Calculated properties

We ran LAK on r²SCAN geometries on a Zn atom (bonded to 4 O; 3.58 Å from the defect) at interstitial H (charge -1; as H on metal; nearest metals Zn at 1.6 Å, Ga at 2.9 Å, Zn at 3.0 Å, Zn at 3.2 Å and Ga at 3.4 Å) in a-GaZnO (Ga:Zn = 1:2) (remark: such values missed their lab check; a learned potential made the glass; usually not the lowest form at this charge) and found that its C_Q (e²qQ/h) of ⁶⁷Zn is -21.9 MHz.

We ran DFT (r2SCAN) on a Zn atom (bonded to 4 O; 3.54 Å from the defect) at an O vacancy holding one H (charge -1; as H on metal; the missing O was bonded to 1 In and 3 Zn; nearest metals Zn at 1.3 Å, In at 2.0 Å, Zn at 2.1 Å, Zn at 2.3 Å and Zn at 3.1 Å) in a-InZnO (In:Zn = 1:3) (remark: such values missed their lab check; a learned potential made the glass; it may ionize in a larger cell; metals trap two of the electrons, and in HSE06 such forms are almost never as stable as charge +1) and found that its C_Q (e²qQ/h) of ⁶⁷Zn is 17.2 MHz and its asymmetry parameter of the nuclear quadrupole interaction is 0.40.

We ran HSE06 on r²SCAN geometries on a Zn atom (bonded to 4 O at 1.96 to 2.06 Å) (the 3rd highest in coupling of 3 such) in amorphous Ga-Zn oxide (Ga:Zn = 1:5) (defect-free, quenched sample 4) (remark: such values missed their lab check; a learned potential made the glass) and found that its C_Q (e²qQ/h) of ⁶⁷Zn is 12.9 MHz.

When a Zn atom (bonded to 4 O; 2.50 Å from the defect) at interstitial H (charge -1; as a hydroxyl; nearest metals In at 2.2 Å, Zn at 2.3 Å, Zn at 2.3 Å, Zn at 2.5 Å and Zn at 2.8 Å) in amorphous In-Zn oxide (In:Zn = 1:1) is calculated with LAK on r²SCAN geometries (remark: such values missed their lab check; a learned potential made the glass; it may ionize in a larger cell; metals trap two of the electrons, and in HSE06 such forms are almost never as stable as charge +1), the C_Q (e²qQ/h) of ⁶⁷Zn is -18.4 MHz.

We ran LAK on r²SCAN geometries on a Zn atom (neighbours O at 1.94, 1.95 and 1.96 Å; H at 1.78 Å; nearest metal Zn at 3.12 Å; 1.78 Å from the defect) at an O vacancy with two H 4.1 and 4.2 Å away (charge 0; as two H on metals; the missing O was bonded to 4 In; the metals nearest to the vacant site are In at 2.3 Å, In at 2.6 Å, In at 2.6 Å, In at 2.8 Å and Zn at 3.0 Å) in a-InZnO (In:Zn = 1:2) (remark: such values missed their lab check; a learned potential made the glass) and found that its C_Q (e²qQ/h) of ⁶⁷Zn is 23.3 MHz and its asymmetry parameter of the nuclear quadrupole interaction is 0.47.

When a Zn atom (bonded to 4 O at 1.87 to 2.14 Å) in a-GaZnO (Ga:Zn = 2:1) (undefected host, quenched structure no. 4) is calculated with HSE06 on r²SCAN geometries (remark: such values missed their lab check; a learned potential made the glass), the C_Q (e²qQ/h) of ⁶⁷Zn is 30.6 MHz.

We ran DFT (r2SCAN) on a Zn atom (bonded to 5 O; 3.22 Å from the defect) at interstitial H (charge +1; as a hydroxyl; nearest metals In at 2.5 Å, Zn at 2.5 Å, Zn at 2.6 Å, Zn at 2.8 Å and Zn at 2.8 Å) in a-InZnO (In:Zn = 1:5) (remark: such values missed their lab check; a learned potential made the glass; includes a lasting rearrangement of the glass; the sign means little, as η is near 1) and found that its C_Q (e²qQ/h) of ⁶⁷Zn is 6.8 MHz and its asymmetry parameter of the nuclear quadrupole interaction is 1.

When a Zn atom (bonded to 4 O; 3.88 Å from the defect) at an O vacancy holding one H (charge +1; as H on metal; the missing O was bonded to 4 Zn; nearest metals Zn at 1.8 Å, Zn at 2.1 Å, Zn at 2.7 Å, Zn at 2.8 Å and Ga at 3.5 Å) in a-InGaZnO (In:Ga:Zn = 1:3:6) is calculated with DFT (r2SCAN) (remark: such values missed their lab check; a learned potential made the glass), the C_Q (e²qQ/h) of ⁶⁷Zn is 17.1 MHz and the asymmetry parameter of the nuclear quadrupole interaction is 0.64.

We ran HSE06 on r²SCAN geometries on a Zn atom (bonded to 4 O; 3.53 Å from the defect) at interstitial H (charge -1; as a hydroxyl; nearest metals Zn at 2.4 Å, Ga at 2.5 Å, Ga at 2.6 Å, Zn at 2.6 Å and Ga at 2.9 Å) in a-GaZnO (Ga:Zn = 1:1) (remark: such values missed their lab check; a learned potential made the glass; metals trap two of the electrons) and found that its C_Q (e²qQ/h) of ⁶⁷Zn is 24.6 MHz.

When a Zn atom (bonded to 4 O at 1.89 to 2.20 Å) in amorphous In-Ga-Zn oxide (In:Ga:Zn = 2:1:3) (defect-free, quenched sample 4) is calculated with HSE06 on r²SCAN geometries (remark: such values missed their lab check; a learned potential made the glass), the C_Q (e²qQ/h) of ⁶⁷Zn is 29.5 MHz.

When a Zn atom (bonded to 4 O at 1.88 to 2.07 Å) in a-InGaZnO (In:Ga:Zn = 1:1:2) (undefected host, quenched structure no. 7) is calculated with DFT (r2SCAN) (remark: such values missed their lab check; a learned potential made the glass), the C_Q (e²qQ/h) of ⁶⁷Zn is 21.5 MHz and the asymmetry parameter of the nuclear quadrupole interaction is 0.79.

We ran HSE06 on r²SCAN geometries on a Zn atom (bonded to 3 O; 3.96 Å from the defect) at interstitial H (charge -1; as a hydroxyl; nearest metals Zn at 2.5 Å, In at 2.6 Å, Zn at 2.9 Å, In at 2.9 Å and Zn at 3.4 Å) in a-InGaZnO (In:Ga:Zn = 1:1:4) (remark: such values missed their lab check; a learned potential made the glass; metals trap two of the electrons, and in HSE06 such forms are almost never as stable as charge +1; includes a lasting rearrangement of the glass) and found that its C_Q (e²qQ/h) of ⁶⁷Zn is 60.8 MHz.

We ran DFT (r2SCAN) on a Zn atom (bonded to 3 O and 1 H; to 4 O without the defect; 1.75 Å from the defect) at two interstitial H from a split H2 (charge 0; as one H on metal and a hydroxyl; the metals nearest to either H are Zn at 1.6 Å, Zn at 1.7 Å, In at 2.6 Å, Zn at 2.6 Å and In at 2.6 Å) in a-InZnO (In:Zn = 2:1) (remark: such values missed their lab check; a learned potential made the glass; the sign means little, as η is near 1) and found that its C_Q (e²qQ/h) of ⁶⁷Zn is -15.3 MHz and its asymmetry parameter of the nuclear quadrupole interaction is 0.92.